Calculated properties

When an O vacancy with 2 N in place of 2 O beside it near the interface of Al2O3 on cation-terminated In0.5Ga0.5As(001) (0.1 Å beneath interface 1 in In0.5Ga0.5As, upper cation-terminated (001) In0.5Ga0.5As–Al2O3 interface) is calculated with HSE06 (remark: one site in one model; one charge is only metastable; this method missed its lab check), the energy of the +2/+1 transition level relative to the valence-band edge of In0.5Ga0.5As is -0.58 eV, the energy of the +2/0 transition level relative to the valence-band edge of In0.5Ga0.5As is -0.62 eV, the energy of the +1/0 transition level relative to the valence-band edge of In0.5Ga0.5As is -0.66 eV and the energy of the 0/-1 transition level relative to the valence-band edge of In0.5Ga0.5As is 0.64 eV.